tetragonal CuGa3As2Se2 [No. 115] | HLE17 | calculated electronic band gap 0.35 eV